Compound; Space group; Case; Method; Remark; Result
clean Si(001)-(2×1) with a subsurface Sb atom under the reaction site; -; reaction SiH3CH3(g) → SiH2CH3* + H* (dissociative adsorption) at the two atoms of one dimer (bare Si and bare Si), A = 2.36 nm² per surface cell; transition-state theory on HSE06-D3(BJ)//r2SCAN+rVV10; "r2SCAN+rVV10 missed its lab check on barriers; its electronic state is in doubt"; "log10 of the rate constant of crossing the barrier in s⁻¹ (from the adsorbed state, 800 °C) 10.5; log10 of the rate constant of crossing the barrier in s⁻¹ (from the adsorbed state, 1000 °C) 10.8"
wurtzite GaN; P63mc; Si on Ga's site next to a vacancy of N, net spin 1 μB at charge +3 and 0 μB at charge +2, in a metastable form at charge +3; DD-r2SCAN; "one charge is never the lowest (negative U); the pair isn't bound at some charges; such values missed their lab check"; emission width at 0 K (electron capture at charge +3) 0.44 eV
La-doped wurtzite Al₀.₇₅Sc₀.₂₅N with La on 8.33% of cation sites; -; cell and ions relaxed to zero stress, single Al₃₂Sc₁₂La₄N₄₈ SQS cell; r2SCAN+rVV10; this method missed its lab check; electromechanical coupling kt² 14.4 %
charge-compensated Ca-doped tetragonal ZrO₂ (P42/nmc) with Ca on 3.12% of cation sites and vacancies on 1.56% of O sites; -; in-plane lattice fixed to the polar phase's (001) plane at 0% biaxial strain, most stable orientation of this phase, one Zr₃₁CaO₆₃ special quasirandom structure; PBEsol; not checked against measurements; "shortest edge of the pseudocubic cell 5.055 Å; middle edge of the pseudocubic cell 5.071 Å; longest edge of the pseudocubic cell 5.259 Å"